Calculated properties

r2SCAN run on HgCd₄SeTe₄ in P1, Cu substituting for Cd (site 4 of 4), 1 in 12 finished: energy of substitution = 1.31 eV
HSE06 run on chalcopyrite CdGeAs₂ in I-42d, S substituting for As, 1 in 16 (remark: doubtful: it includes the strain energy of another functional's geometry) finished: energy of substitution = 0.45 eV
LDA run on Ni₂HfSi₂ in I4/mmm, Sb substituting for Ni, 1 in 10 (remark: doubtful: it includes the strain energy of another functional's geometry) finished: energy of substitution = 4.20 eV
r2SCAN run on theta-TaN in P-6m2, Rh substituting for Ta, 1 in 18 finished: energy of substitution = 3.86 eV
HSE06 run on Au₅Pd₂Mg in Pbam, Ni substituting for Pd, 1 in 8 finished: energy of substitution = 1.13 eV
MACE-MPA-0 (machine-learned potential) run on Al₃Ga₄P₇ in Imm2, Sn substituting for Ga (site 1 of 2), 1 in 8 finished: energy of substitution = 1.05 eV
HSE06 run on Sn₂Ge₅ in P-1, P substituting for Ge (site 2 of 5), 1 in 20 (remark: doubtful) finished: energy of substitution = 0.61 eV
PBEsol run on PtHf₂S₃Se₃, P substituting for Se (site 1 of 3) in a sheet, 1 in 9 finished: energy of substitution = 1.60 eV
PBEsol run on Cd₃MgSeTe₃ in Amm2, As substituting for Se, 1 in 4 finished: energy of substitution = 1.87 eV
AM05 run on CdB₂GeO₆ in R-3, Bi substituting for Cd, 1 in 4 (remark: doubtful: it includes the strain energy of another functional's geometry) finished: energy of substitution = 2.15 eV
r2SCAN run on Co2Pt3Ni4 in C2/m, Mn substituting for Pt (next to 3 Co, 7 Ni and 2 Pt), 1 in 12 finished: energy of substitution = -0.30 eV
vdW-DF-cx run on Au, substitutional W, 1 in 27 (remark: doubtful: it includes the strain energy of another functional's geometry) finished: energy of substitution = 2.43 eV
PBEsol run on Zn₁₅Ir in P-6m2, Cd substituting for Zn (site 1 of 5), 1 in 45 finished: energy of substitution = 0.49 eV
PBEsol run on Al₉InSb₁₀ in P1, Sn substituting for Al (site 9 of 9), 1 in 18 finished: energy of substitution = 0.98 eV
rev-vdW-DF2 run on Sr2NiSi3 in Pmm2, Cu substituting for Ni, 1 in 4 (remark: doubtful: it includes the strain energy of another functional's geometry) finished: energy of substitution = 0.33 eV
BEEF-vdW run on CaCsHF₂ in P4/mmm, Bi substituting for Ca, 1 in 6 (remark: doubtful: it includes the strain energy of another functional's geometry) finished: energy of substitution = 6.04 eV